DFT results

Formula	Space group	System	experiment	Functional	Remark	Surface energy γ [J/m^2]
zirconium dioxide (ZrO2)	No. 137	(100) facet, 9.1 Å film	ZrO2 (tetragonal, P42/nmc): mean surface energy 0.9 J/m² (nanostructure, surface enthalpy, nanocrystalline samples, area from XRD crystallite size, oxide melt solution calorimetry)	DFT (r2SCAN)	doubtful: it includes the strain energy of another functional's geometry	1.63
zirconium titanium indium nitride ZrTiInN	No. 187	(11-20) facet, 6.4 Å film	-	SevenNet-0 (machine-learned potential)	-	1.42
ordered Ga0.4Al0.6As	No. 119	(100) facet, 8.1 Å film	-	rSCAN	doubtful: it includes the strain energy of another functional's geometry	0.78
Ta-Re compound TaRe	No. 65	(100) facet, 6.3 Å film	-	DFT (PBE)	doubtful: it includes the strain energy of another functional's geometry	3.41
rock-salt GaN	Fm-3m	(001) surface, 8.4 Å film	-	PBEsol+D3	doubtful: it includes the strain energy of another functional's geometry	1.38
SiGeO4	Cmmm	(010) surface, 12.4 Å film	-	PET-OMAD-S (machine-learned potential)	-	1.08
C54 titanium disilicide	-	(001) facet, 4.2 Å film	-	PET-OMat-S (machine-learned potential)	-	1.63
wurtzite magnesium telluride	No. 186	(10-10) facet, 8.0 Å film	-	PET-OMAD-S (machine-learned potential)	-	0.30
Hg2STe	P3m1	(11-20) surface, 6.6 Å film	-	DFT (PBE)	doubtful: it includes the strain energy of another functional's geometry	0.11
L12 Pt3Ti	No. 221	(111) facet, 6.8 Å film	-	PET-OMat-S (machine-learned potential)	-	1.68
manganese zinc selenide MnZn4Se5	No. 160	(11-20) facet, 6.1 Å film	-	DFT (r2SCAN)	-	0.46
β-Ge3N4	P63/m	(0001) surface, 7.8 Å film	-	PET-OMat-S (machine-learned potential)	-	1.95
CoPdNi	P3m1	(11-20) surface, 3.9 Å film	-	DFT (r2SCAN)	doubtful: it includes the strain energy of another functional's geometry	1.94
hafnium tantalum carbide HfTa2C3	No. 139	(001) facet, 20.2 Å film	-	rev-vdW-DF2	doubtful: it includes the strain energy of another functional's geometry	1.98
In3GaTe4	I-42m	(100) surface, 8.3 Å film	-	DFT (PBEsol)	-	0.20
GaAl2As3	I-4m2	(100) surface, 8.0 Å film	-	DFT (LDA)	doubtful: it includes the strain energy of another functional's geometry	0.88
HfTi2CN2	No. 44	(010) facet, 4.3 Å film	-	DFT (PBEsol)	-	1.78
ThRh2	P63/mmc	(10-10) surface, 4.0 Å film	-	DFT (r2SCAN)	-	1.56
GeSc2Se2Te2	No. 44	(100) facet, 8.6 Å film	-	DFT (r2SCAN)	doubtful: it includes the strain energy of another functional's geometry	0.27
dicobalt carbide (Co2C)	No. 58	(001) facet, 4.2 Å film	-	PET-OMat-S (machine-learned potential)	-	2.50
ZrTiO4	P21/m	(010) surface, 7.2 Å film	-	PET-OMat-S (machine-learned potential)	-	0.61
Mg5S4Se	R3m	(11-20) surface, 6.0 Å film	-	DFT (r2SCAN)	doubtful: it includes the strain energy of another functional's geometry	0.66
MoSiC2	No. 186	(11-20) facet, 7.7 Å film	-	MACE-MPA-0 (machine-learned potential)	-	2.13
Si2CGe	R3m	(11-20) surface, 8.5 Å film	-	PET-MAD-S 1.6 (machine-learned potential)	-	0.60